formula	case	functional	remark	²⁵Mg quadrupolar coupling constant C_Q [MHz]	site spin magnetisation (Voronoi-cell integration) [electrons]
rock salt MgO	lithium-lithium pair (Li_Mg–Li_Mg), charge -1, spin 1/2, about C2v symmetry, nucleus: Mg with 6 O at 2.09 to 2.17 Å, 4.59 Å from the atom with the most spin, mean of 2 alike	DD-PBE0 on HSE06 geometries	HSE06, which gave the structure, may spread the hole too far	2.58	0.001